DFT results

Calculations on Ta₂MoS₄Se₂ (P-6m2) (+3% equibiaxial strain in (0001)) with PBEsol+DMFT yield a largest paramagnetic-state d-shell local moment at long times of 0.074 μB, a largest instantaneous d-shell magnetic moment of 1.777 μB and a quasiparticle mass renormalisation of 1.011.
With PBEsol+DMFT, we obtain for Fe₃Pd₃Mn₂ (Pmmm) (remark: not the ground state) a largest paramagnetic-state d-shell local moment at long times of 3.689 μB and a largest instantaneous d-shell magnetic moment of 3.821 μB.
Calculations on Ni5Co2SiGe3 (P3m1) (+3.6% shear strain between [1-100] and [11-20]) with PBEsol+DMFT yield a largest paramagnetic-state d-shell local moment at long times of 0.256 μB, a largest instantaneous d-shell magnetic moment of 1.426 μB and a quasiparticle mass renormalisation of 1.406.
With PBEsol+DMFT, we obtain for Cs₂NaTiCl₆ (Fm-3m) a largest paramagnetic-state d-shell local moment at long times of 0.994 μB and a largest instantaneous d-shell magnetic moment of 1.377 μB.
Calculations on V₃Te₂Se₄ (Cm) (-1% uniaxial deformation along [010]) with PBEsol+DMFT yield a largest paramagnetic-state d-shell local moment at long times of 0.537 μB, a largest instantaneous d-shell magnetic moment of 1.956 μB and a quasiparticle mass renormalisation of 1.423.
Calculations on CaNiN (P4/mmm) with PBEsol+DMFT yield a largest paramagnetic-state d-shell local moment at long times of 0.160 μB, a largest instantaneous d-shell magnetic moment of 1.022 μB and a quasiparticle mass renormalisation of 1.456.
Calculations on NbSnPt₂S₈ (P2/m) with PBEsol+DMFT yield a largest paramagnetic-state d-shell local moment at long times of 0.244 μB, a largest instantaneous d-shell magnetic moment of 1.675 μB and a quasiparticle mass renormalisation of 1.150.
With PBEsol+DMFT, we obtain for 2H-VS₂ a largest paramagnetic-state d-shell local moment at long times of 0.471 μB, a largest instantaneous d-shell magnetic moment of 1.795 μB and a quasiparticle mass renormalisation of 1.497.
Calculations on Fe₂Zn₃Ge (P6₃/mmc) with PBEsol+DMFT yield a largest paramagnetic-state d-shell local moment at long times of 2.018 μB and a largest instantaneous d-shell magnetic moment of 2.402 μB.
With PBEsol+DMFT, we obtain for MnFe₆Al₅ (Cmmm) (-3% equibiaxial strain in (001)) a largest paramagnetic-state d-shell local moment at long times of 2.091 μB and a largest instantaneous d-shell magnetic moment of 2.655 μB.
With PBEsol+DMFT, we obtain for TiCr₂RuC₂ (P6₃/mmc) a largest paramagnetic-state d-shell local moment at long times of 0.352 μB, a largest instantaneous d-shell magnetic moment of 1.934 μB and a quasiparticle mass renormalisation of 1.304.
Calculations on BaRhO₆I (P312) (at 10 GPa) with PBEsol+DMFT yield a largest paramagnetic-state d-shell local moment at long times of 0.017 μB and a largest instantaneous d-shell magnetic moment of 1.026 μB.
With PBEsol+DMFT, we obtain for CrV₂CN₂ (Fmmm) (+1% equibiaxial strain in (001), other strain components zero) a largest paramagnetic-state d-shell local moment at long times of 0.945 μB, a largest instantaneous d-shell magnetic moment of 2.085 μB and a quasiparticle mass renormalisation of 1.780.
Calculations on KCdCrBr₆ (P312) with PBEsol+DMFT yield a largest paramagnetic-state d-shell local moment at long times of 3.136 μB and a largest instantaneous d-shell magnetic moment of 3.309 μB.
With PBEsol+DMFT, we obtain for CoPd₂Pt₄ (R3m) a largest paramagnetic-state d-shell local moment at long times of 1.563 μB, a largest instantaneous d-shell magnetic moment of 1.924 μB and a quasiparticle mass renormalisation of 2.078.
Calculations on ordered Zr₀.₅Ti₀.₅Ni₂Te₃ (Pm) with PBEsol+DMFT yield a largest paramagnetic-state d-shell local moment at long times of 0.248 μB, a largest instantaneous d-shell magnetic moment of 1.606 μB and a quasiparticle mass renormalisation of 1.419.
Calculations on TiTa₇ (P4/mmm) (cell parameters taken from TiW₇) with PBEsol+DMFT yield a largest paramagnetic-state d-shell local moment at long times of 0.224 μB, a largest instantaneous d-shell magnetic moment of 1.623 μB and a quasiparticle mass renormalisation of 1.040.
Calculations on Ag₂MoTe₄ (I-42m) with PBEsol+DMFT yield a largest paramagnetic-state d-shell local moment at long times of 0.000 μB and a largest instantaneous d-shell magnetic moment of 1.794 μB.
Calculations on W₃Co₄Ag (P3m1) (cell parameters taken from Ti₃Co₄Ag) with PBEsol+DMFT yield a largest paramagnetic-state d-shell local moment at long times of 0.984 μB, a largest instantaneous d-shell magnetic moment of 1.672 μB and a quasiparticle mass renormalisation of 1.955.
With PBEsol+DMFT, we obtain for RuIrCo₄ (C2/m) a largest paramagnetic-state d-shell local moment at long times of 1.197 μB, a largest instantaneous d-shell magnetic moment of 1.789 μB and a quasiparticle mass renormalisation of 2.660.
With PBEsol+DMFT, we obtain for Mn₂GeCl₆ (P-31m) a largest paramagnetic-state d-shell local moment at long times of 4.870 μB and a largest instantaneous d-shell magnetic moment of 4.883 μB.
Calculations on TiSn₂Se₆ (R-3) with PBEsol+DMFT yield a largest paramagnetic-state d-shell local moment at long times of 0.050 μB, a largest instantaneous d-shell magnetic moment of 1.416 μB and a quasiparticle mass renormalisation of 1.054.
With PBEsol+DMFT, we obtain for D03 Fe₃Al (+0.75% uniaxial deformation along [110]) a largest paramagnetic-state d-shell local moment at long times of 2.198 μB and a largest instantaneous d-shell magnetic moment of 2.530 μB.
With PBEsol+DMFT, we obtain for LaY₂Co₄Ga₂ (C2/m) (+1.5% uniaxial deformation along [001]) a largest paramagnetic-state d-shell local moment at long times of 0.436 μB, a largest instantaneous d-shell magnetic moment of 1.503 μB and a quasiparticle mass renormalisation of 1.555.